Calculated properties

- jadarite (NaLiHSiB3O8): MS2 computed E_gap 5.74 eV